Compound	Case	Theory	Remark	Result
(100) silicon with a 2×1 dimer reconstruction and every dimer atom singly Cl-terminated	etch step (*Si)2(*SiCl)Si• + CH2F2(g) → (*Si)2(*SiCl)SiF + CH2F(g) (the dangling bond taking F from CH2F2), in-plane cell area of 1.18 nm²	HSE06-D3(BJ)//r²SCAN+rVV10	its electronic state is in doubt; its k-points omit Γ, so the gap may be too wide	theoretical E_gap (thin slab, incl. surface states, TS) 0.38 eV
amorphous SiO2 with a surface OH density of 4.1 nm⁻²	etch step (*O)3SiF + ClF3(g) → (*O)2SiF2 + *OClF2 (ClF3 breaking the Si-O back bond), central Si with r(Si–F) = 1.59 Å and r(Si–O) = 1.60, 1.61, 1.63 Å before reaction, scissile bond 1.63 Å, A_cell = 1.45 nm²	HSE06-D3(BJ)//r²SCAN+rVV10	one patch of a glass that a learned potential made; one site of one small amorphous model; the reference surface relaxed to a lower form; the surface is metastable, as it has a lower form	theoretical thin-slab bandgap (before the etch step, surface states included) 7.55 eV; HOMO level of the slab before the etch step (E_vac = 0) -9.38 eV; E_LUMO (slab, before reaction, vs. vacuum) -1.84 eV; theoretical E_gap (thin slab, incl. surface states, products adsorbed) 4.71 eV